According to r²SCAN, a Ga atom (bonded to 4 O; 3.49 Å from the defect) at an O vacancy (charge +2; the missing O was bonded to 2 In and 2 Zn; nearest metals In at 2.4 Å, Zn at 2.4 Å, In at 2.4 Å, Zn at 2.5 Å and Zn at 3.2 Å) in melt-quenched amorphous InGaZnO4 (quench rate 270 K/ps) (remark: such values missed their lab check; a learned potential made the glass) has a NQCC C_Q for Ga-71 of 21.7 MHz and an asymmetry parameter η of the electric field gradient tensor of 0.65.
According to r2SCAN+rVV10 on rescaled rev-vdW-DF2 geometries, the Rh(100) slab with a single Hf-for-Rh substitution at 3.7 Å depth (remark: the same calculation in rev-vdW-DF2 missed its lab check on pure metals) has a substitution energy of Hf for Rh relative to bulk Hf and bulk Rh of -2.42 eV.
According to RPBE//rev-vdW-DF2, Ni(cyclo[CCHCHCHCH])(CH2CHCH2) adsorbed on Ni(111) (remark: the same calculation in rev-vdW-DF2 missed its lab check) has a ΔEf (vs. Ni(s), CH4(g), H2(g)) of 10.38 eV.
At the ωB97M-V//r2SCAN+rVV10 level, the reaction O-H* + Ru(dmpd)2 → O-Ru(dmpd)* + Hdmpd (Ru(dmpd)2 = bis(2,4-dimethylpentadienyl)ruthenium) at a full inhibitor layer of acetic acid (bound by AcOH + OH* → C2H3O2* + H2O; 0.7 per nm²) on methyl-terminated amorphous SiO2 with residual OH (2.8 Si-CH3 and 1.4 OH per nm²), a model of SiOCH (1.45 nm² cell) (remark: not checked against measurements; a higher saddle may lie on the way; from a constrained structure, not a true saddle; one patch of a glass that a learned potential made; the slab may have a lower form; the true top may be higher) shows an apparent activation energy relative to the separated reactants of 1.92 eV, a surface reaction barrier starting from the adsorbed state of 2.63 eV and a change in transition-state energy on inhibition, inhibited minus uninhibited, most favourable site on each surface of 1.50 eV.